First-principles data

When LiPbScO$_4$ (Imma, #74) is calculated with DFT (r2SCAN), the O 2p PDOS per atom integrated over occupied states is 5.0 and the mean energy of the filled oxygen 2p states measured from the valence band edge is -1.53 eV.
When Ba$_2$CaCu$_3$O$_6$ (P4/mmm, #123) is calculated with r2SCAN+U, the Ba 5p PDOS per atom integrated over occupied states is 5.9, the centre of gravity of the occupied Ba 5p states with respect to the Fermi energy is -11.01 eV, the Cu 3d PDOS per atom integrated over occupied states is 9.3, the centre of gravity of the occupied Cu 3d states with respect to the Fermi energy is -3.41 eV, the O 2p PDOS per atom integrated over occupied states is 5.2 and the centre of gravity of the occupied O 2p states with respect to the Fermi energy is -2.25 eV.
When CsCaZrF$_7$ (Cmcm, #63) is calculated with DFT (r2SCAN), the Cs 5p PDOS per atom integrated over occupied states is 6.0, the mean energy of the filled cesium 5p states measured from the valence band edge is -4.13 eV, the Zr 4d PDOS per atom integrated over occupied states is 1.5, the mean energy of the filled zirconium 4d states measured from the valence band edge is -2.74 eV, the F 2p PDOS per atom integrated over occupied states is 5.7 and the mean energy of the filled fluorine 2p states measured from the valence band edge is -1.61 eV.
When AcSF (P4/nmm) is calculated with DFT (r2SCAN), the F 2p PDOS per atom integrated over occupied states is 5.4 and the mean energy of the filled fluorine 2p states measured from the valence band edge is -5.05 eV.
We ran DFT (r2SCAN) on PdAuSb (I4mm, #107) and found that its Sb 5p PDOS per atom integrated over occupied states is 3.3 and its centre of gravity of the occupied Sb 5p states with respect to the Fermi energy is -4.28 eV.
We ran DFT (r2SCAN) on Pd$_2$Zn (I4/mmm, #139) and found that its Pd 4d PDOS per atom integrated over occupied states is 9.5, its centre of gravity of the occupied Pd 4d states with respect to the Fermi energy is -2.61 eV, its Zn 3d PDOS per atom integrated over occupied states is 10 and its centre of gravity of the occupied Zn 3d states with respect to the Fermi energy is -7.14 eV.
When Sr2Fe2Ge2C (C2/m) is calculated with DFT (r2SCAN), the C 2p PDOS per atom integrated over occupied states is 3.5 and the centre of gravity of the occupied C 2p states with respect to the Fermi energy is -2.99 eV.
We ran DFT (r2SCAN) on EuAuAl (Pnma, #62) and found that its Eu 5d PDOS per atom integrated over occupied states is 1.8, its centre of gravity of the occupied Eu 5d states with respect to the Fermi energy is -2.89 eV, its Eu 4f PDOS per atom integrated over occupied states is 6.8, its centre of gravity of the occupied Eu 4f states with respect to the Fermi energy is -0.39 eV, its Au 5d PDOS per atom integrated over occupied states is 9.5 and its centre of gravity of the occupied Au 5d states with respect to the Fermi energy is -5.25 eV.